Computed values

We ran HLE17 on orthorhombic Ba4SeTe3 [Cmmm, no. 65] (remark: doubtful) and found that its conduction-band effective mass is 0.49 m_0.
When a Bi_Si center (site 1 of 4) in trigonal Ge3Si [P3m1, no. 156] (1 in 12) is calculated with MACE-MPA-0 (machine-learned potential), the substitutional energy is 0.86 eV.
When a neutral Rh_Na center (site 2 of 2) in rhombohedral Na2LiRhCl6 [R3, no. 146] (30-atom cell, from the pure elements) is calculated with hybrid DFT (HSE06) (remark: doubtful: it includes the strain energy of another functional's geometry), the formation energy E_f is 3.37 eV.
When a (11-20)-oriented rhombohedral BaZn2Al surface [R-3m, no. 166] (6.6 Å film) is calculated with hybrid DFT (HSE06) (remark: doubtful: it includes the strain energy of another functional's geometry), the specific surface energy is 0.61 J m⁻².
We ran hybrid DFT (HSE06) on a (010)-oriented orthorhombic Pb2SnSSe2 surface [Imm2, no. 44] (12.0 Å film) and found that its EA is 3.12 eV.
When Cr3Si [Pm-3n] is calculated with revTPSS, the DOS within ~0.4 eV of E_F is 0.678 states/eV per atom.
When a two-dimensional (2D) nanosheet of monoclinic CrGaSe3 [P2_1/m, no. 11] (1 layer) is calculated with DFT (r2SCAN) (remark: doubtful: it includes the strain energy of another functional's geometry), the ΔE_f is -0.73 eV/atom.
When a neutral Hf_Co center in orthorhombic HfCoSi [Pnma, no. 62] (24-atom cell, from the pure elements) is calculated with DFT (r2SCAN), the formation energy E_f is 2.63 eV.